DFT results

Compound; Space group; Functional; Density of electronic states at εF [per eV per atom]
Rh2PtSn; P4/mmm; r2SCAN; 0.73
UCu5Sn; P6_3/mmc; r2SCAN; 0.47
Sr2AuAl3; Fmmm; r2SCAN; 0.55
YAg2Si2; I4/mmm; r2SCAN; 0.19
Ca3Ni2Pt7; R-3m; r2SCAN; 0.47
La2CuGa3Al4; P-4m2; r2SCAN; 0.23
La8RhGe5; I-4; r2SCAN; 0.40
Rb3LiCd2F9; P-3m1; r2SCAN; 0.19
Hf3Rh; P4/mmm; r2SCAN; 0.94
YCo3P2; Pmmn; r2SCAN; 0.45
Y6Sc2Mg; P42/mnm; r2SCAN; 0.97
Hf4Rh7Ge6; Im-3m; r2SCAN; 0.30
Y2Ag3; I4/mmm; r2SCAN; 0.63
Ca2MgPtAl3Ge2; Amm2; r2SCAN; 0.29
Ti2Co3In; P-3m1; r2SCAN; 0.35
Ac2PuN4; I4/mmm; r2SCAN; 0.27